| Compound | Space group | System | Method | Result |
|---|---|---|---|---|
| VOF (vanadium(III) oxyfluoride) | Pmmn | - | PBE+D3(BJ) | largest local spin magnetic moment μ$_{spin}$ 1.839 Bohr magnetons |
| MgH$_{4}$O$_{2}$Cl$_{2}$ | C2/m | neutral missing H atom, supercell of 36 atoms | PBE | net spin magnetic moment per cell 1 Bohr magnetons; largest local spin magnetic moment μ$_{spin}$ 0.554 Bohr magnetons |